Computed values

DFT (r2SCAN) gives Hf6C2ON3 in C2/m a NN Hf–N separation of 2.18 Å, a NN Hf–C separation of 2.25 Å and a NN Hf–O separation of 2.35 Å. DFT (r2SCAN) predicts that BaNiUS₄ in P1̄, no. 2 has a NN Ni–S separation of 2.21 Å, a NN U–S separation of 2.69 Å and a NN Ba–S separation of 3.03 Å. DFT (r2SCAN) predicts that K₃Ag₂F₇ in Ccce, no. 68 has a NN Ag–F separation of 2.14 Å and a NN K–F separation of 2.55 Å. DFT (r2SCAN) gives TaRhIrCu in F4̄3m, no. 216 a NN Ir–Cu separation of 2.65 Å, a NN Rh–Cu separation of 2.65 Å and a NN Ta–Rh separation of 2.65 Å.